NiRuS4 in P21/c, interstitial Cu by r²SCAN (remark: with the framework broken) → E$_{bind}$ (single Cu interstitial) -2.34 eV